Formula & Space group & Method & Remark & Result \\
\hline
Ga$_{5}$As$_{3}$S$_{3}$ & Pmm2 & r2SCAN meta-GGA & signs depend on the cell's orientation & piezoelectric matrix element e$_{15}$ (stress-charge form) -0.31 C m⁻²; piezoelectric matrix element e$_{24}$ (stress-charge form) -0.15 C m⁻²; piezoelectric matrix element e$_{31}$ (stress-charge form) -0.18 C m⁻²; piezoelectric matrix element e$_{32}$ (stress-charge form) 0.06 C m⁻²; piezoelectric matrix element e$_{33}$ (stress-charge form) 0.01 C m⁻² \\
Ag$_{2}$InGaS$_{4}$ & I-4 & r2SCAN meta-GGA & signs depend on the cell's orientation & piezoelectric matrix element e$_{14}$ (stress-charge form) 0.35 C m⁻²; piezoelectric matrix element e$_{15}$ (stress-charge form) -0.02 C m⁻²; piezoelectric matrix element e$_{31}$ (stress-charge form) -0.04 C m⁻²; piezoelectric matrix element e$_{36}$ (stress-charge form) 0.20 C m⁻² \\
Sr$_{6}$Bi$_{2}$O$_{11}$ & P1 & r2SCAN meta-GGA & signs depend on the cell's orientation & piezoelectric matrix element e$_{11}$ (stress-charge form) 0.00 C m⁻²; piezoelectric matrix element e$_{12}$ (stress-charge form) -0.02 C m⁻²; piezoelectric matrix element e$_{13}$ (stress-charge form) 0.01 C m⁻²; piezoelectric matrix element e$_{14}$ (stress-charge form) -0.08 C m⁻²; piezoelectric matrix element e$_{15}$ (stress-charge form) 0.00 C m⁻²; piezoelectric matrix element e$_{16}$ (stress-charge form) -0.09 C m⁻² \\
Gd$_{3}$NiAlS$_{7}$ & P6$_{3}$ & r²SCAN and HSE06 & signs depend on the cell's orientation & piezoelectric matrix element e$_{14}$ (stress-charge form) -0.01 C m⁻²; piezoelectric matrix element e$_{15}$ (stress-charge form) 0.11 C m⁻²; piezoelectric matrix element e$_{31}$ (stress-charge form) 0.00 C m⁻²; piezoelectric matrix element e$_{33}$ (stress-charge form) -0.91 C m⁻² \\